Calculations on tetragonal HfO6RuSr2 (I4/m) with AM05 (remark: doubtful: the average over energy may be far from the value at the Fermi level itself, and can even change the other way) yield a density of states within about 0.4 eV of the Fermi level of 0.317 states/eV per atom and a spin polarisation near the Fermi level of -50.61 %.